DFT results

| Compound | System | Functional | Remark | Result |
|---|---|---|---|---|
| monoclinic Ga2O3 | point defect Rh_Ga, charge +2, spin 1, on the Ga site with 6 O at a mean 2.00 Å, about Cs symmetry, nucleus: Rh with 6 O at 1.91 to 2.01 Å, part of the defect and with the most spin | HSE06 hybrid DFT | - | net spin on the atom (in its Voronoi cell) 1.079 electrons; net s spin on the atom (in its PAW sphere) 0.003 electrons; net p spin on the atom (in its PAW sphere) 0.001 electrons; net d spin on the atom (in its PAW sphere) 1.073 electrons |
| the reaction SiCl2I2* → SiClI2* + Cl* on Si-terminated HfSi(210) (axes b < c < a) | - | r2SCAN+rVV10//rev-vdW-DF2 | the same calculation in rev-vdW-DF2 missed its lab check; a pose with a barely broken bond is lower; it probably has a faster way to split | activation barrier from the adsorbed reactant 0.26 eV |
| hydroxylated anatase TiO2(001), with 4.7 terminal OH per nm² | reaction O-Ti(OtBu)3* + H2O → O-Ti(OH)(OtBu)2* + tBuOH (co-reactant's ligand exchange; following O-H* + Ti(OtBu)4 → O-Ti(OtBu)3* + tBuOH; the grafted Ti is bonded to one O and one OH of the surface), 1.28 nm² cell | transition-state theory on RPBE//r2SCAN+rVV10 | r2SCAN+rVV10 missed its lab check on barriers; the products lie above the transition state | log10 of the rate of crossing the barrier in s⁻¹ (from the gas at 1 Torr, per free site, 100 °C) -2.6; log10 of the rate of crossing the barrier in s⁻¹ (from the gas at 1 Torr, per free site, 200 °C) -1.7; log10 of the rate of crossing the barrier in s⁻¹ (from the gas at 1 Torr, per free site, 300 °C) -1.1; log10 of the rate of crossing the barrier in s⁻¹ (from the gas at 1 Torr, per free site, 400 °C) -0.7; log10 of the rate constant of crossing the barrier in s⁻¹ (from the adsorbed state, 100 °C) 3.2; log10 of the rate constant of crossing the barrier in s⁻¹ (from the adsorbed state, 200 °C) 5.2 |
| H interstitial in 3:1:2 (In:Si:Zn) amorphous In-Si-Zn oxide | charge +1, as a hydroxyl whose O is bonded to Zn at 2.01 Å, In at 2.20 Å, with the next O 1.73 Å from H | r2SCAN meta-GGA | a learned potential made the glass; this method's wavenumbers just missed their lab check | harmonic O-H stretch wavenumber 3295 cm-1; O-H bond length 0.985 Å; Bader charge of H 0.59 e |